## rhombohedral ScAlN2 [No. 166], lattice parameters set to InAlN2 values
PBEsol results
shear modulus (Hill average): 119.0 GPa
Young's modulus (Hill average): 291.1 GPa
elastic constant C11: 395.0 GPa
elastic constant C12: 99.43 GPa
elastic constant C13: 36.72 GPa

## tetragonal Hf2Zr3CN4 [No. 107], +2% strain applied along the [110] axis
PBE results
volume: 12.3 Å³ per atom

## orthorhombic Sn2SiGe3 [No. 44], under biaxial strain of -0.5% in the (001) plane
PBEsol results
longest distance from Ge to its first shell of neighbours: 2.620 Å
strain normal to the (001) plane: 0.427 %

## Zr2Ir3Pt3B2 [P4mm]
PBEsol results
remark: doubtful: it includes the strain energy of another functional's geometry
energy of formation: -0.62 eV per atom